Calculated properties

Crystal	Symmetry	System	Functional	Remark	Result
K₃YCl₆	R3̄, no. 148	-	DFT-HSE06	-	calculated largest energy gap near the Fermi level 6.732 eV; calculated energy gap between occupied and unoccupied states 6.732 eV
Pb6SnSSe6	Cm	neutral Pb vacancy (site 3 of 6), 42-atom cell, from the pure elements	PET-OMat-S (machine-learned potential)	-	E_f 1.32 eV
TiSn2TaS8	P2/m	sheet, 3 layers	r2SCAN+D3(BJ)-ATM	-	near-Fermi-level density of states (DOS, window half-width ≈ 0.2 eV) 0.171 states/eV per atom
Hg₃Zn₃SeTe₅	Pm, no. 6	neutral Hg(Zn) defect (site 2 of 3), 24-atom supercell, referenced to the pure elements	r2SCAN+D3(BJ)-ATM+SOC	-	E_f 0.79 eV
Sc₂Ga₂Al	P4/mbm, no. 127	neutral Vac(Al) defect, 30-atom supercell, referenced to the pure elements	DFT-PBEsol	-	E_f 2.10 eV
ordered Cd₀.₅Hg₀.₅O	R3̄m, no. 166	(112̄0) slab, film 3.5 angstroms in thickness	DFT-HSE06	-	calculated VBM–CBM gap 2.86 eV
Zr₆AlO	R3̄, no. 148	(112̄0) slab, film 12.5 angstroms in thickness	r2SCAN+SOC	-	E_vac − E_F 3.59 eV
delta′-dititanium nitride	-	Al(Ti) defect, with 12.5% aluminum	DFT-r2SCAN	-	near-Fermi-level density of states (DOS, window half-width ≈ 0.4 eV) 0.458 states/eV per atom
Ta₅W	P4/mmm, no. 123	-	DFT-HSE06	-	near-Fermi-level density of states (DOS, window half-width ≈ 0.2 eV) 0.886 states/eV per atom
wurtz-stannite Cu₂CdSiS₄	-	Se(S) defect (site 1 of 3), substituted fraction x = 1/16	DFT-r2SCAN	-	lattice constant a 7.628 angstrom; unit-cell edge length b 6.480 angstrom; c lattice constant 6.252 angstrom; average distance from the impurity site to the 4 nearest atoms 2.445 angstrom; change in cell volume per atom 1.067 %
NbSi	P2₁3, no. 198	-	vdW-DF-cx	-	near-Fermi-level density of states (DOS, window half-width ≈ 0.2 eV) 0.519 states/eV per atom
Y3PdCu2	P4/mmm	(110) surface, 9.7 Å film	DFT-HSE06	-	calculated VBM–CBM gap 0.00 eV
KTlCl₂	R3m, no. 160	-	DFT-PBEsol	-	modulus of rigidity (Hill average) 7.02 GPa; polycrystalline Young's modulus (Hill) 18.88 GPa; elastic stiffness coefficient c11 25.86 GPa; elastic stiffness coefficient c12 16.48 GPa; elastic stiffness coefficient c13 16.05 GPa
VZrCN	R3̄m, no. 166	neutral Va(C) defect, calculated in a cell of 32 atoms	DFT-r2SCAN	doubtful: the average over energy may be far from the value at the Fermi level itself, and can even change the other way	near-Fermi-level density of states (DOS, window half-width ≈ 0.4 eV) 0.446 states/eV per atom
CaCuBi	-	(110)-oriented slab, approx. thickness 9 Å, Ba instead of the outermost Ca	PBEsol+D3(BJ)	-	near-Fermi-level density of states (DOS, window half-width ≈ 0.2 eV) 0.219 states/eV per atom
ScZrBi	P4/nmm, no. 129	(001) slab, film 7.9 angstroms in thickness	DFT-HSE06	-	near-Fermi-level density of states (DOS, window half-width ≈ 0.2 eV) 0.533 states/eV per atom
Ca₃Zn₄	Immm, no. 71	(010) slab, film 11.1 angstroms in thickness	DFT-HSE06	-	near-Fermi-level density of states (DOS, window half-width ≈ 0.2 eV) 0.543 states/eV per atom
NiAgSe₃	-	(010)-oriented slab, approximately 12 Å thick, indexed in the ordered unit cell, with S on the outermost Se sites	DFT-PBEsol	-	net magnetization 0.03 μ_B/atom
CoPS (cobalt phosphosulphide)	Pmn2₁, no. 31	(110) slab, film 13.3 angstroms in thickness	DFT-HSE06	-	calculated direct gap E_g,dir 1.144 eV
LaRhNiSi₂	I4̄m2, no. 119	(100) slab, film 8.1 angstroms in thickness	DFT (LDA)	doubtful: it includes the strain energy of another functional's geometry	surface formation energy 1.57 J/m^2
Cs₂SrSn₂S₄	C2/m, no. 12	-	DFT-r2SCAN	-	electron band mass 0.45 m_0
Sr₃Pd₄Sb₄	Immm, no. 71	neutral Vac(Pd) defect (3-fold site), calculated in a cell of 33 atoms	DFT-r2SCAN	-	average outward movement of the atoms coordinating the defect site -0.087 angstrom; max. displacement of host atoms 0.113 angstrom
ordered Mg₀.₄Hg₀.₂Zn₀.₄Se	I4̄m2, no. 119	P(Se) defect (next to 4 Mg), substituted fraction x = 1/25	DFT-HSE06	-	calculated largest energy gap near the Fermi level 1.740 eV; calculated energy gap between occupied and unoccupied states 0.000 eV; net spin magnetic moment per cell 1 μ_B; largest local magnetic moment (spin contribution) 0.356 μ_B
Ag₂GeS₂Se	Cmc2₁, no. 36	-	vdW-DF3-opt2	-	calculated direct gap E_g,dir 0.388 eV
Ba₄N₂FBr	C2/m, no. 12	-	DFT-HSE06	-	calculated VBM–CBM gap 1.97 eV
Fe3Ni8	C2/m	(110) surface, 9.5 Å film	DFT-PBEsol	-	net magnetization 1.23 μ_B/atom
La₂AuCu	-	(110)-oriented slab, roughly 8 angstroms thick, using the ordered phase's crystallographic axes	DFT-PBEsol	-	lattice constant a 5.789 angstrom; unit-cell edge length b 8.809 angstrom; average nearest-neighbor distance 2.858 angstrom; thickness t measured between outermost atomic centres 6.888 angstrom
Sc₂SbTe	R3m, no. 160	-	rev-vdW-DF2	-	near-Fermi-level density of states (DOS, window half-width ≈ 0.2 eV) 0.711 states/eV per atom; ⟨v_F⟩ 2.752 10⁵ m/s
LaRhNiGa2	P4/nmm	(100) surface, 4.3 Å film	HISS	doubtful: it includes the strain energy of another functional's geometry	surface formation energy 1.24 J/m^2
BaRu₂O₈	C2/m, no. 12	(110) slab, film 9.4 angstroms in thickness	DFT-r2SCAN	-	surface formation energy 0.08 J/m^2
Ga₆AsSb₅	C2, no. 5	Si(Ga) defect (next to 4 Sb), substituted fraction x = 1/24	PET-MAD-S 1.6 (machine-learned potential)	-	substitution energy 0.94 eV
AlSCl	-	neutral Cl-on-S antisite in a sheet, 36-atom cell	HSEsol	doubtful	CBM depth below vacuum 4.26 eV